Calculations on a surface O atom (bonded to 3 Hf, and to Si of the adsorbate; 0.5 Å below the adsorbate-free surface's top heavy atom) beside intact adsorbed SiH2(NHtBu)2 on clean (-111)-oriented monoclinic HfO2 surface (adsorbed at a surface density of 0.76 × 10¹⁴ per cm²) with r2SCAN+rVV10 (remark: at best metastable, as a reacted form is lower) yield a shortest O–Hf bond length of 2.21 Å, a maximum O–Hf bond length of 2.36 Å and an O(surface)-Si(adsorbate) bond distance of 1.74 Å.